DFT results

HfMnIr2 (space group Pmmm), neutral Ir vacancy (site 1 of 2), 32-atom cell by r²SCAN => mean density of states in a window of roughly ±0.4 eV centred on E_F 0.332 states/eV per atom, spin polarization P close to the Fermi level -5.37 %, net spin magnetization integrated over the cell 0.744 μ_B, largest local magnetic moment (spin contribution) 3.975 μ_B
Hf5ZrC2N4 (space group P-3m1), neutral Hf vacancy (site 1 of 3), 36-atom cell by r2SCAN-L => mean density of states in a window of roughly ±0.4 eV centred on E_F 0.189 states/eV per atom
monoclinic TiV₄Cr (space group #12), neutral interstitial C, 24 atoms/cell by mTASK => mean density of states in a window of roughly ±0.4 eV centred on E_F 1.170 states/eV per atom
tetragonal NbRh (space group #123) by HSE => mean density of states in a window of roughly ±0.4 eV centred on E_F 0.733 states/eV per atom
orthorhombic Zn₃In₂Ge₃N₈ (space group #35), neutral N-site vacancy (next to 3 Ge and 1 In), 32 atoms/cell by HSE => mean density of states in a window of roughly ±0.4 eV centred on E_F 0.079 states/eV per atom
SrRu2IrGa4 (space group R-3m), neutral Ru-on-Sr antisite, 32-atom cell by DFT-LDA => mean density of states in a window of roughly ±0.4 eV centred on E_F 0.655 states/eV per atom
hexagonal FePdNi₆ (space group #187) by GGA-PBEsol => mean density of states in a window of roughly ±0.4 eV centred on E_F 1.216 states/eV per atom, spin polarization P close to the Fermi level -62.93 %, largest local magnetic moment (spin contribution) 2.907 μ_B
rhombohedral La₂CoSi (space group #160), Y-for-La substitution (site 1 of 2), site fraction 1/14 by vdW-DF2 => mean density of states in a window of roughly ±0.4 eV centred on E_F 1.172 states/eV per atom
Sn2S3Te (space group P3m1), Al substituting for Sn (next to 3 S and 3 Te), 1 in 8 by r2SCAN+D3(BJ) => mean density of states in a window of roughly ±0.4 eV centred on E_F 0.191 states/eV per atom
hexagonal Sc₃RuRh₂Ga₃ (space group #189), neutral Sc-site vacancy, 27 atoms/cell by HSE => mean density of states in a window of roughly ±0.4 eV centred on E_F 0.513 states/eV per atom
cubic Rh₇Pt (space group #225), Cu-for-Pt substitution, site fraction 1/4 by r2SCAN+rVV10 => mean density of states in a window of roughly ±0.4 eV centred on E_F 1.329 states/eV per atom
NaBa2Ta3O9 (space group P-3m1), neutral Ta vacancy (site 1 of 2), 30-atom cell by r²SCAN => mean density of states in a window of roughly ±0.4 eV centred on E_F 0.413 states/eV per atom
monoclinic Rb₃As₂ (space group #15), Ca-for-Rb substitution (10-fold site), site fraction 1/18 by GGA-PBEsol => mean density of states in a window of roughly ±0.4 eV centred on E_F 0.725 states/eV per atom
MoReS3Se (space group Cm), neutral S vacancy (site 3 of 6), 24-atom cell by HISS => mean density of states in a window of roughly ±0.4 eV centred on E_F 0.261 states/eV per atom
triclinic Nb₂W₂S₅Se₃ (space group #1), P-for-Se substitution (site 1 of 3), site fraction 1/6 by HISS+SOC => mean density of states in a window of roughly ±0.4 eV centred on E_F 0.315 states/eV per atom
Cu3AsS4 (space group I-42m), Au substituting for As, 1 in 4 by r2SCAN+SOC => mean density of states in a window of roughly ±0.4 eV centred on E_F 0.374 states/eV per atom
monoclinic Sn₂SSeTe₂ (space group #12) by GGA-PBEsol => mean density of states in a window of roughly ±0.4 eV centred on E_F 0.322 states/eV per atom
theta-Al₂Cu, Na-for-Al substitution, 25% Na-doped by MS-PBEl => mean density of states in a window of roughly ±0.4 eV centred on E_F 0.322 states/eV per atom
Sc2AsO (space group R-3m) by r²SCAN => mean density of states in a window of roughly ±0.4 eV centred on E_F 0.373 states/eV per atom
trigonal Co₂Ga₂Sn (space group #164), Si-for-Ga substitution, 8.33% Si-doped by mBEEF => mean density of states in a window of roughly ±0.4 eV centred on E_F 0.655 states/eV per atom
Cu (copper) by HSEsol => mean density of states in a window of roughly ±0.4 eV centred on E_F 0.247 states/eV per atom
triclinic Sc₄STe₅ (space group #2) by r2SCAN+SOC => mean density of states in a window of roughly ±0.4 eV centred on E_F 0.200 states/eV per atom
monoclinic TaW₃S₄Se₄ (space group #6), Bi-for-W substitution (site 3 of 3), site fraction 1/6 by HSEsol => mean density of states in a window of roughly ±0.4 eV centred on E_F 0.301 states/eV per atom
Pt9ZnIn2 (space group P4/mmm), Ag substituting for Pt (site 1 of 4), 1 in 18 by GGA-PBEsol => mean density of states in a window of roughly ±0.4 eV centred on E_F 0.697 states/eV per atom
trigonal TaNiGa (space group #157) by GGA-PBEsol => mean density of states in a window of roughly ±0.4 eV centred on E_F 0.572 states/eV per atom
Ta4VGe3 (space group C2/c) by HSE => mean density of states in a window of roughly ±0.4 eV centred on E_F 0.384 states/eV per atom
trigonal HfV₈W₃ (space group #156) by DFT-LDA => mean density of states in a window of roughly ±0.4 eV centred on E_F 0.775 states/eV per atom
tetragonal TiTaRu₆ (space group #123) by DFT-LDA => mean density of states in a window of roughly ±0.4 eV centred on E_F 1.171 states/eV per atom
hexagonal Co₄PdNi (space group #187), neutral Co-site vacancy (next to 9 Co and 3 Pd), 54 atoms/cell by r²SCAN => mean density of states in a window of roughly ±0.4 eV centred on E_F 0.732 states/eV per atom, spin polarization P close to the Fermi level -59.81 %, largest local magnetic moment (spin contribution) 2.019 μ_B
orthorhombic ZrTi₂VN₄ (space group #22), neutral Ti-site vacancy (site 1 of 2), 32 atoms/cell by r²SCAN => mean density of states in a window of roughly ±0.4 eV centred on E_F 0.328 states/eV per atom, net spin magnetization integrated over the cell 0.000 μ_B, largest local magnetic moment (spin contribution) 1.712 μ_B
tetragonal BiTeS₂O (space group #129), neutral Te antisite on the Bi site, 40 atoms/cell by LAK => mean density of states in a window of roughly ±0.4 eV centred on E_F 0.163 states/eV per atom
NiAs-type PtSn (space group #194), In-for-Sn substitution, site fraction 1/16 by SCAN+rVV10 => mean density of states in a window of roughly ±0.4 eV centred on E_F 0.356 states/eV per atom